Lu2NiO4 [Pbca] by r2SCAN+U => total magnetic moment per atom 0.0 μB/atom
RbN [P-1] by DFT (r2SCAN) => total magnetic moment per atom 0.0 μB/atom
ZnGeC [P-3] by DFT (r2SCAN) => total magnetic moment per atom 0.0 μB/atom
Fe<sub>2</sub>Se<sub>3</sub> [Cmc2<sub>1</sub>] by DFT (r2SCAN) => total magnetic moment per atom 0.0 μB/atom
La<sub>2</sub>AuGe<sub>2</sub> [I4<sub>1</sub>/amd] by DFT (r2SCAN) => total magnetic moment per atom 0.0 μB/atom
V<sub>2</sub>AgAl [P4/mmm] by DFT (r2SCAN) => total magnetic moment per atom 0.0 μB/atom
Cs<sub>2</sub>KAs [F-43m] by DFT (r2SCAN) => total magnetic moment per atom 0.0 μB/atom
MgNb<sub>2</sub>N<sub>4</sub> [C2/m] by DFT (r2SCAN) => total magnetic moment per atom 0.0 μB/atom
PbTiO<sub>2</sub> [P2/c] by r2SCAN+U+rVV10 => total magnetic moment per atom 0.0 μB/atom
Cu<sub>3</sub>PdSbSe<sub>5</sub> [Pma2] by r2SCAN+rVV10 => total magnetic moment per atom 0.0 μB/atom
Y3ScSi3 [P63/mcm] by DFT (r2SCAN) => total magnetic moment per atom 0.0 μB/atom
Fe2SnGe [P-3m1] by DFT (r2SCAN) (remark: the magnetic order is undecided) => total magnetic moment per atom 0.8 μB/atom
CaMg2P2 [P-3m1] by DFT (r2SCAN) => total magnetic moment per atom 0.0 μB/atom
CaNb<sub>4</sub>Pd<sub>2</sub> [Cmmm] by DFT (r2SCAN) => total magnetic moment per atom 0.0 μB/atom
Pt2IrO6 [P2/m] by DFT (r2SCAN) => total magnetic moment per atom 0.0 μB/atom
NaCaCuCl<sub>4</sub> [Pnma] by DFT (r2SCAN) => total magnetic moment per atom 0.0 μB/atom
K<sub>3</sub>(TeO<sub>3</sub>)I [P3] by DFT (r2SCAN) => total magnetic moment per atom 0.0 μB/atom
Sr<sub>2</sub>AlS<sub>3</sub> [Pmc2<sub>1</sub>] by DFT (r2SCAN) => total magnetic moment per atom 0.0 μB/atom
Zr(HPO<sub>4</sub>)F<sub>2</sub> [Pma2] by r2SCAN+rVV10 => total magnetic moment per atom 0.0 μB/atom
Zn<sub>3</sub>Sb<sub>2</sub>As<sub>4</sub> [I4<sub>1</sub>22] by r2SCAN+rVV10 => total magnetic moment per atom 0.0 μB/atom
CoSn<sub>2</sub>O<sub>6</sub> [P2<sub>1</sub>2<sub>1</sub>2] by r2SCAN+U+rVV10 => total magnetic moment per atom 0.0 μB/atom
CeRe<sub>4</sub>Al<sub>2</sub> [Cmmm] by DFT (r2SCAN) => total magnetic moment per atom 0.0 μB/atom
K<sub>3</sub>Mg<sub>3</sub>Mn<sub>2</sub>Zn<sub>7</sub>P<sub>9</sub> [Cm] by DFT (r2SCAN) => total magnetic moment per atom 0.0 μB/atom
SrCaSn [Pnma] by DFT (r2SCAN) => total magnetic moment per atom 0.0 μB/atom